Calculations on the ligand transfer F* + Ga(CH3)3 → CH3* + GaF(CH3)2, which hands CH3 to a top Hf atom (originally bonded to 6 F) on a-HfF4 (1.39 nm² slab cell) with HSE06-D3(BJ)//r2SCAN+rVV10 (remark: not checked against measurements; one site of one small amorphous model) yield an energy of the deepest well located, relative to the separated reactants of -0.99 eV and a reaction energy from the strongest-bound state located to the separated products of 1.90 eV. With RPBE//r2SCAN+rVV10, we obtain for the ligand transfer F* + Al(NMe2)3 → NMe2* + AlF(NMe2)2, which hands NMe2 to the added Al atom (originally bonded to 5 F) on α-AlF3(01-12) with a single AlF3 ad-unit (1.92 nm² slab cell) (remark: not checked against measurements) an energy of the deepest well located, relative to the separated reactants of -1.21 eV. With rev-vdW-DF2//r2SCAN+rVV10, we obtain for the ligand transfer F* + TiBr4 → Br* + TiFBr3, which hands Br to a top Zr atom (originally bonded to 6 F) on β-ZrF4(100) (1.54 nm² cell) (remark: not checked against measurements) an energy of the deepest well located, relative to the separated reactants of -0.56 eV and a reaction energy from the strongest-bound state located to the separated products of 0.66 eV. With rev-vdW-DF2//r2SCAN+rVV10, we obtain for the ligand transfer F* + Al(CH3)3 → CH3* + AlF(CH3)2, which hands CH3 to a top Hf atom (originally bonded to 6 F) on a-HfOF2 (1.39 nm² slab cell) (remark: not checked against measurements; one site of one small amorphous model) an energy of the deepest well located, relative to the separated reactants of -1.72 eV and a reaction energy from the strongest-bound state located to the separated products of 1.96 eV. With RPBE//r2SCAN+rVV10, we obtain for the ligand transfer F* + SiCl4 → Cl* + SiFCl3, which hands Cl to a top Sc atom (originally bonded to 5 F) on ScF3(100) at its fivefold site (1.62 nm² slab cell) (remark: not checked against measurements) an energy of the deepest well located, relative to the separated reactants of -0.27 eV and a reaction energy from the strongest-bound state located to the separated products of 0.13 eV. Calculations on the ligand transfer F* + SiHCl(CH3)2 → Cl* + SiHF(CH3)2, which hands Cl to a top Ga atom (originally bonded to 5 F) on GaF3(01-12) at its fivefold site (2.01 nm² cell) with rev-vdW-DF2//r2SCAN+rVV10 (remark: not checked against measurements) yield an energy of the deepest well located, relative to the separated reactants of -1.78 eV. Calculations on the ligand transfer F* + SiCl2(CH3)2 → Cl* + SiFCl(CH3)2, which hands Cl to a top Al atom (originally bonded to 2 O and 2 F) on fluorinated alpha-Al2O3(0001), 10.2 F/nm² (1.37 nm² slab cell) with RPBE//r2SCAN+rVV10 (remark: not checked against measurements; the starting site has a lower form) yield an energy of the deepest well located, relative to the separated reactants of -0.12 eV and a reaction energy from the strongest-bound state located to the separated products of -0.04 eV. With r2SCAN+rVV10, we obtain for the ligand transfer F* + TiCl4 → Cl* + TiFCl3, which hands Cl to a top Cd atom (originally bonded to 7 F) on CdF2(111) slab (1.50 nm² slab cell) (remark: not checked against measurements) an energy of the deepest well located, relative to the separated reactants of -2.39 eV and a reaction energy from the strongest-bound state located to the separated products of 1.41 eV.